Simulation summary

Formula, System, Functional, Remark, ΔE(upright or heaped − flat-lying) [eV]
4-atom cobalt cluster supported on the bare (10-10) surface of wurtzite ZnO, unreacted with the surface, DFT-PBEsol, the same calculation in r2SCAN+rVV10 missed its lab check; rests on an intact structure that is metastable against reacting with the surface; the flat form isn't level, 0.10
a 5-atom Mg cluster on α-cristobalite SiO2(101) with 4.9 F per nm², unreacted with the surface, r²SCAN+rVV10, "this method missed its lab check; the flat form may be barely stable, or a saddle; the flat form isn't level", -0.72